Computed values

Q: What does OFR2 give for hexagonal CaPt3B (P-6m2, #187)?
A: The N(E) within ~0.2 eV of EF is 0.146 states/eV per atom.